Computed values

We ran r2SCAN meta-GGA on KP2S6Sb in No. 4 and found that its n(K 3p) per atom summed over filled states is 6.0, its band center ε_3p − E_VBM of occupied K states is -12.60 eV, its n(Sb 5s) per atom summed over filled states is 1.9, its band center ε_5s − E_VBM of occupied Sb states is -7.75 eV, its n(Sb 5p) per atom summed over filled states is 2.3 and its n(P 3p) per atom summed over filled states is 2.9.
When RuSeTh2 in No. 166 is calculated with r2SCAN+rVV10, the Fermi-level DOS including spin-orbit effects is 0.27 per eV per atom.
We ran r2SCAN meta-GGA on LaCo4P12 in Im-3 and found that its average Bader volume of La is 18.1 Å3, its average Bader volume of Co is 10.3 Å3 and its average Bader volume of P is 14.8 Å3.
We ran r2SCAN meta-GGA on baddeleyite-type niobium oxynitride and found that its average Nb Bader charge is 2.67 e, its average O Bader charge is -1.20 e and its average N Bader charge is -1.47 e.
We ran r2SCAN meta-GGA on Rh3P2 in P-4m2 and found that its single-crystal elastic constant C11 is 274 GPa, its single-crystal elastic constant C12 is 161 GPa, its single-crystal elastic constant C13 is 196 GPa, its single-crystal elastic constant C33 is 406 GPa, its single-crystal elastic constant C44 is 60.9 GPa and its single-crystal elastic constant C66 is 77.3 GPa.
We ran r2SCAN with spin–orbit coupling on Cl6CsK3Tl2 in No. 12 and found that its hole-band spin splitting is 0.00 meV, its valence-band spin-splitting coefficient α is 0.00 eV Å, its SOC-induced conduction-band spin splitting is 0.00 meV and its spin-splitting parameter α of the conduction band is 0.00 eV Å.
We ran r2SCAN+rVV10 on NaP2Se6V in No. 5 and found that its cell volume per atom is 24.4 Å³/atom.
We ran r2SCAN meta-GGA on F9KZn3 in No. 191 and found that its shortest Zn–F distance is 1.92 Å and its shortest K–F distance is 3.19 Å.